r2SCAN gives α′-CoFe a shear elastic modulus of 118 GPa and a Young's modulus of 297 GPa.